Calculated properties

Ca4AsSbO in I4mm, tetragonal was studied in PBEsol, where its me* equals 0.23 m0.
Ga4P2AsSb in I-42m, tetragonal was studied in rMGGAC, where its me* equals 0.20 m0.